Compound  Space group  Theory  Magnetic moment [μB per atom]
AgBSe2  I-42d  r²SCAN  0.00
Nb5Ir3  P6_3/mcm  r²SCAN  0.00
UO2(OH)  Pna2_1  r²SCAN+rVV10  0.00
corundum-type Ti2O3  R-3c  PBE  0.00
Mg2Mo3O8  P6_3mc  r²SCAN  0.00
Cr5S3Cl4  Cm  r²SCAN+rVV10  0.00
EuIn2  Imma  PBE  2.39
Ba8Mn13Pd3O40  P2/m  HSE06  0.23